With ωB97M-V without VV10//ωB97X-D3(BJ), we obtain for gaseous OsO2Cl2 (name: dichlorodioxoosmium) (remark: not checked against measurements) a mean static electronic polarizability of 10.6 Å³.